Calculated properties

r²SCAN+SOC gives Ti2NbSiC4 (P3m1, No. 156) a formation energy of -0.21 eV/atom.
r²SCAN+SOC predicts that ordered ZnGeP1.5Sb0.5 (C2, No. 5) has a formation energy of -0.19 eV/atom.
DFT-HSE06 predicts that NiCu3In2 (P-3m1) has a formation energy of -0.07 eV/atom.
DFT (LDA) gives Zr2NTe (P63/mmc) a formation energy of -1.48 eV/atom.
PET-MAD-S 1.6 (machine-learned potential) predicts that ZrTiB4 (Immm) has a formation energy of -1.05 eV/atom.
SevenNet-0 (machine-learned potential) gives PbCoTi2 (F-43m, No. 216) a formation energy of 0.05 eV/atom.
r²SCAN+D3(BJ) predicts that ordered HgBr1.25Cl0.25I0.5 (Fmm2, No. 42) has a formation energy of -0.68 eV/atom.
BEEF-vdW predicts that ZnMg2PbSe4 (Pm, No. 6) has a formation energy of -0.87 eV/atom.